Calculated properties

- Pd3Ru2Sb5 in P63/mmc, non-spin-polarized: r2SCAN+rVV10 volume per atom 20 Å³ per atom